| crystal | symmetry | functional | result |
|---|---|---|---|
| orthorhombic PdPt5Sn2 | Pbam | r²SCAN | states at Fermi level with spin-orbit coupling 0.31 per eV per atom |
| triclinic Cu5Au4Ga | P-1 | r²SCAN | states at Fermi level with spin-orbit coupling 0.29 per eV per atom |
| hexagonal Mg2RuSn | P63/mmc | r²SCAN | states at Fermi level with spin-orbit coupling 0.53 per eV per atom |
| monoclinic FeTeSe | P2/m | r²SCAN | states at Fermi level with spin-orbit coupling 0.53 per eV per atom |
| SrAg2PbF8 | Pmmm | r²SCAN | states at Fermi level with spin-orbit coupling 0.17 per eV per atom |
| tetragonal Pa2RhC2 | I4/mmm | r²SCAN | states at Fermi level with spin-orbit coupling 0.50 per eV per atom |
| monoclinic PaRuGa2 | P21/m | r²SCAN | states at Fermi level with spin-orbit coupling 0.69 per eV per atom |
| monoclinic La2AuTe4 | P21/m | r²SCAN+rVV10 | states at Fermi level with spin-orbit coupling 0.13 per eV per atom |
| tetragonal VCoPdPt | I-4m2 | r²SCAN | states at Fermi level with spin-orbit coupling 0.51 per eV per atom |
| hexagonal Hf6WBi2 | P-62m | r²SCAN | states at Fermi level with spin-orbit coupling 0.59 per eV per atom |
| orthorhombic HfTaMo | Amm2 | r²SCAN | states at Fermi level with spin-orbit coupling 0.90 per eV per atom |
| LaEu2Pt3Pb3 | Amm2 | r²SCAN | states at Fermi level with spin-orbit coupling 1.05 per eV per atom |
| tetragonal NiRh3Pt4 | I4/mmm | r²SCAN | states at Fermi level with spin-orbit coupling 1.25 per eV per atom; cohesive energy with spin-orbit coupling 5.16 eV/atom |
| rhombohedral Sn2PTe | R-3m | r²SCAN+rVV10 | states at Fermi level with spin-orbit coupling 0.51 per eV per atom |
| tetragonal WFePd4 | P4/mmm | r²SCAN | states at Fermi level with spin-orbit coupling 0.59 per eV per atom |
| hexagonal Hf6PdSb2 | P-62m | r²SCAN | states at Fermi level with spin-orbit coupling 0.51 per eV per atom |